{"formula": "orthorhombic K2As3", "sg": "No. 69", "case": "neutral K vacancy defect (10-fold site), 30-atom host supercell, K-rich regime", "xc": "PET-OMat-S+D3(BJ) (machine-learned potential)", "formation energy [eV]": 1.93}
{"formula": "Zr3SiO8", "sg": "I-42m", "case": "neutral Zr vacancy (8-fold site), 24-atom cell, from the pure elements", "xc": "OFR2", "remark": "doubtful: it includes the strain energy of another functional's geometry", "formation energy [eV]": 16.82}